compound & case & theory & remark & XPS binding-energy shift of Si 2p from the same atom's defect-free value [eV] \\
\hline
SiO2 film on (11-20)-oriented 4H-SiC & Si atom (bonded to 3 C at 1.88 Å and 1 Si at 2.15 Å; bonded to the added Si; 6.8 Å into the 4H-SiC from the interface) at Si on C's site (charge 0; 6.8 Å into the 4H-SiC from the interface) in a stack & HSE06 ΔSCF & atoms' shifts narrowly missed their lab check; one small model of the interface; the frozen core made Si's shifts 12% too large in test molecules & -0.72 \\
all-amorphous HfO2-on-SiO2 stack & Si atom (bonded to 4 O at 1.58 to 1.77 Å; 2.4 Å from the defect's centre; 5.3 Å into the amorphous SiO2 from the other interface) at interstitial H (charge +1; 5.7 Å into the amorphous SiO2 from the interface) in a stack & r2SCAN ΔSCF on HSE06 geometries & atoms' shifts narrowly missed their lab check; one small model of the interface; the frozen core made Si's shifts 12% too large in test molecules & 1.64 \\
SiO2-covered Si(111) & Si atom (bonded to 4 O at 1.59 to 1.75 Å; 2.3 Å from the defect's centre; 1.8 Å into the amorphous SiO2 from the interface) at interstitial H (charge +1; 1.4 Å into the amorphous SiO2 from the interface) in a stack & HSE06 ΔSCF & atoms' shifts narrowly missed their lab check; one small model of the interface; the frozen core made Si's shifts 12% too large in test molecules & 1.45 \\